Al4As2PSb in Pm
functional: PBE
remark: doubtful
εs: 12.1

ordered Mg0.25Zn0.75O(010) surface in #8, 4.9 Å film
functional: RPBE
remark: doubtful: it includes the strain energy of another functional's geometry
surface energy: 1.15 J m⁻²

Ga3PAs2 in #44
functional: PET-OMat-S (machine-learned potential)
volume per atom: 22.8 Å^3/atom

NiCu4Al5 in Cm
functional: PBE
length of lattice vector a: 12.04 Å
lattice parameter b: 4.078 Å
c-axis lattice parameter: 6.840 Å
density ρ: 5.365 g/cm3
avg. NN distance rNN: 2.451 Å
lattice angle β of the conventional cell: 124.4 degrees

ordered Mg0.5Cd0.5ZrNi2In in #38
functional: r2SCAN
density of states within about 0.4 eV of the Fermi energy: 0.564 states/eV per atom

CoNi2RuSi8 in #123
functional: PET-OMat-S (machine-learned potential)
volume per atom: 13.7 Å^3/atom

NbMoSe4 in #51, As(Se) (next to 1 Mo and 2 Nb), 1 in 16
functional: rSCAN
remark: doubtful: the cells may differ in a second way, such as a distortion that only some of them made, so their differences needn't come from the stated change
density of states within about 0.4 eV of the Fermi energy: 0.471 states/eV per atom

ordered Hf0.5Zr0.5O2 in #11, N(O) (site 4 of 4), 6.25% N
functional: PBE0@PBE
calculated largest spacing between adjacent energy levels near the Fermi level: 3.376 eV
calculated E_gap (HOMO-LUMO): 2.183 eV
net spin magnetisation per cell: 1 μB
maximum spin magnetic moment on a single atom: 0.223 μB